DFT results

formula & symmetry & case & method & result \\
\hline
hexagonal YGaO$_{3}$ & P6$_{3}$cm & zinc substituting for gallium, 1 in every 6 substituted & r2SCAN & total spin moment per cell 1 μ_B; largest atomic spin magnetic moment 0.170 μ_B \\
L21 FeCo$_{2}$Ga & - & - & LDA & density of states N(E) averaged over approximately E$_{F}$ ± 0.4 eV 0.694 states/eV per atom; spin polarisation in the vicinity of the Fermi level -35.01 %; largest atomic spin magnetic moment 2.579 μ_B \\
Sn$_{4}$S$_{7}$O & R3 & - & r2SCAN & optical reflectivity at a wavelength of 589 nm 37.65 %; refractive index at 589 nm 3.487; refractive index at 193 nm 2.070; optical constant k at λ = 193 nm 2.326 \\
Y$_{7}$Pt$_{2}$Se$_{2}$(010) slab & Imm2 & film 22.6 angstroms in thickness & HSE06 & density of states N(E) averaged over approximately E$_{F}$ ± 0.2 eV 0.657 states/eV per atom \\
La$_{2}$RuSi & R3m & neutral interstitial boron, 28-site supercell, all Δμ = 0 relative to the elemental phases & r2SCAN & formation energy E$_{f}$ 0.74 eV \\
Au2ZnAt4 & I-42m & (101) surface, 5.7 Å film & PBEsol & calculated lowest direct bandgap 2.128 eV \\
Zr2NbSe6 & C2/m & - & r2SCAN+D3(BJ) & calculated VBM–CBM gap 0.00 eV \\
germanium disulphide & Pc & silicon substituting for germanium (site 5 of 6), 1 in every 12 substituted & PBEsol & substitutional energy -0.97 eV \\
Si2GeSn & Ama2 & (100) surface, 8.0 Å film, hydrogen-capped & rev-vdW-DF2 & valence band maximum below the vacuum level 4.73 eV \\
HfZrAsP & R3m & - & N12 & formation energy per atom -1.35 eV/atom \\
ordered Hf$_{0.25}$Zr$_{0.75}$Se$_{2}$ & R$\bar{3}$m & neutral interstitial lithium, 24-site supercell, all Δμ = 0 relative to the elemental phases & rVV10 & formation energy E$_{f}$ -1.73 eV \\
Ir$_{4}$NiCuGa$_{2}$ & P4/mmm & neutral nickel-on-gallium antisite defect (site 2 of 2), 32-site supercell, all Δμ = 0 relative to the elemental phases & MACE-MPA-0 (machine-learned potential) & formation energy E$_{f}$ 1.50 eV \\